Calculated properties

## monoclinic Al3GaP2Sb2 (Cm)
PBEsol results
volume: 24.3 Å³/atom

## tetragonal Zn2PtTi5 (I4/mmm), (100) surface, d_slab = 3.8 Å
HISS results
work function: 3.81 eV

## hexagonal Ga3RuSr2 (P6_3/mmc), neutral Ru-site vacancy, pure-element reservoirs, 36-atom supercell
PBEsol results
formation energy: 1.54 eV

## hexagonal Cu6Ba2P3 (P-62m), Ca-on-Ba substitution, sublattice concentration 1/6
mBEEF results
remark: doubtful: it includes the strain energy of another functional's geometry
substitution energy: 1.01 eV

## In4Ga2PAs5 (Pm)
PET-MAD-S 1.6 (machine-learned potential) results
shear modulus (Hill average): 30.28 GPa
Young's modulus (Hill average): 77.57 GPa
Poisson's ratio (Hill average): 0.281
Vickers hardness (empirical estimate): 4.573 GPa

## Hg4BeTe5, film with its surfaces parallel to the (010) planes, around 9 Å in thickness, indices relative to the ordered structure's axes, outermost Te exchanged for S
PBEsol results
mean distance to the nearest neighbour: 2.465 Å
height between the outermost atoms: 6.466 Å
distance from a replaced site to the nearest atom of the rest of the film: 2.060 Å

## SrAuCuGe2 (I-4m2)
PBEsol+SOC results
calculated band gap: 0.00 eV

## rhombohedral Ag4LaCa2Ba (R-3m), neutral La on the Ag site (next to 6 Ag, 3 Ba, 4 Ca and 1 La), calculated in a cell of 32 atoms
HSE06 results
density of states within about 0.4 eV of the Fermi level: 0.604 states/eV per atom

## trigonal Sn4TaS7Se3 (P3m1), neutral Sn on the Se site (site 2 of 3), pure-element reservoirs, 45-atom supercell
r2SCAN+D3(BJ)-ATM results
formation energy: 1.44 eV

## cubic CoRuMnSi (F-43m)
PBEsol results
density of states within about 0.2 eV of the Fermi level: 0.540 states/eV per atom
mean Fermi velocity: 1.731 10⁵ m/s
spin polarisation near the Fermi level: 98.17 %
shear modulus (Hill average): 109.1 GPa
Young's modulus (Hill average): 286.6 GPa
elastic constant C11: 359.6 GPa

## monoclinic VTa4HfC4 (P2/m), neutral C-site vacancy (next to 2 Hf, 3 Ta and 1 V), calculated in a cell of 30 atoms
HSE06 results
density of states within about 0.4 eV of the Fermi level: 0.296 states/eV per atom

## MoSi2-type Ti2Pd (I4/mmm), Ir substituting for Ti, 1 in 18
HISS results
density of states within about 0.4 eV of the Fermi level: 0.508 states/eV per atom

## tetragonal Ta2HfN (P4/nmm), Zr-on-Hf substitution, sublattice concentration 1/8
PBEsol results
density of states within about 0.4 eV of the Fermi level: 0.664 states/eV per atom

## rhombohedral Be2SrK2F8 (R-3m)
DD-r2SCANH results
calculated widest gap near the Fermi level: 13.63 eV
calculated gap between filled and empty levels: 13.63 eV

## monoclinic MoWNbSe6 (Cm), N-on-Se substitution (site 3 of 6), sublattice concentration 1/18
r2SCAN+D3(BJ) results
substitution energy: 1.27 eV

## monoclinic RuMo4Ti3N8 (Cm), neutral Ti-site vacancy (site 2 of 3), calculated in a cell of 32 atoms
r2SCAN results
density of states within about 0.4 eV of the Fermi level: 0.329 states/eV per atom

## hexagonal Sn2CoZr6 (P-62m), Hf-on-Zr substitution (13-fold site), sublattice concentration 1/18
MS0 results
density of states within about 0.4 eV of the Fermi level: 1.007 states/eV per atom

## Nb4InC2O (P-6m2), neutral Nb vacancy (6-fold site), 32-atom cell, from the pure elements
r2SCAN results
formation energy: 0.67 eV

## HfTiSnS6 (Cm), sheet, 3 layers
HISS results
remark: doubtful
ionization potential: 7.45 eV

## triclinic Ga2MgSe2Te2 (P1)
OFR2 results
calculated widest gap near the Fermi level: 1.744 eV
calculated gap between filled and empty levels: 1.744 eV

## In2GaP2Sb (I-4m2), Pb substituting for In, 1 in 10
HSE06 results
remark: doubtful: it includes the strain energy of another functional's geometry
substitution energy: 1.63 eV

## tetragonal HfSc2Ge2 (P4/mbm), (100) surface, d_slab = 7.1 Å
AM05 results
density of states within about 0.2 eV of the Fermi level: 1.514 states/eV per atom

## rhombohedral Al2Ga2Rh3 (R-3m), Pb-on-Al substitution, sublattice concentration 1/8
r2SCAN results
density of states within about 0.4 eV of the Fermi level: 0.391 states/eV per atom

## orthorhombic AuURbTe3 (Cmcm), (110) surface, d_slab = 4.2 Å
PBEsol results
electron affinity: 3.64 eV